r2SCAN predicts that the NbMnCo (121) surface in Imma, orthorhombic has a γ_surf of 2.43 J m-2. r2SCAN predicts that the Ti2V2AlC3 (0001) surface in P63/mmc, hexagonal has a γ_surf of 2.44 J m-2. r2SCAN+rVV10 predicts that the RhBi3 (310) surface in Im-3, cubic has a γ_surf of 0.96 J m-2. r2SCAN predicts that the (10-2) surface of Ni6V2O9 in C2/m (remark: may be polar) has a γ_surf of 1.22 J m-2.